Computed values

crystal & case & theory & remark & result \\
\hline
antiparallel bilayer of WSi2N4 on MoSi2N4 in AbBcBbA CbBaBbC stacking & stacking written from the bottom layer up, anion sites capitalized, lattice mismatch fully accommodated by strain & r2SCAN+rVV10 & not checked against measurements & energy relative to AbBcBbA BaAcAaB stacking 39.96 meV per unit cell; interlayer separation measured between the facing planes of atoms 3.122 Å; Δφ (electrostatic potential in vacuum, above minus below) 0.9 mV; interlayer shear frequency ω$_S$ in the rigid-layer model 9.1 cm-1; wavenumber of the rigid-layer breathing mode 28.8 cm-1; 2D electron density lost by the bottom layer to the top layer -0.03 ×10¹² cm⁻² \\
antiparallel bilayer of WSi2N4 in AbBcBbA AcCbCcA stacking & stacking listed bottom to top, anions in uppercase & HSE06-D3(BJ) on r2SCAN+rVV10 geometries & not checked against measurements; sensitive to the layer spacing, which this method didn't relax & energy relative to AbBcBbA BaAcAaB stacking 118.96 meV per unit cell \\